Within r2SCAN, an O atom (bonded to 2 In and 1 Zn; 2.95 Å from the defect) at an O vacancy holding one H (charge -1; as H on metal; the missing O was bonded to 1 In, 2 Ga and 1 Zn; nearest metals Zn at 1.8 Å, Ga at 2.2 Å, Ga at 2.4 Å, In at 2.5 Å and Ga at 2.9 Å) in InGaZnO₄ in the amorphous phase (remark: such values missed their lab check; a learned potential made the glass; it may ionize in a larger cell; metals trap two of the electrons, and in HSE06 such forms are almost never as stable as charge +1; includes a lasting rearrangement of the glass) is found to have an electric quadrupole coupling constant C_Q of the O-17 nucleus of 5.32 MHz and an electric field gradient asymmetry parameter of 0.56.